Crystal & Space group & Method & Result \\
\hline
Ge3Sb4 & P63/m & DFT-r2SCAN & lowest zone-center optical phonon frequency (negative if imaginary) -77.82 cm⁻¹ \\
SnGeSe2 & P4/mmm & PET-OMAD-S (machine-learned potential) & E_f -0.31 eV atom⁻¹ \\
Sc4AlN5 & No. 12 & DFT-PBE & ε_s 53.3 \\
TiMoS4 & No. 187 & PBE+D3(BJ) & E_f -1.13 eV atom⁻¹ \\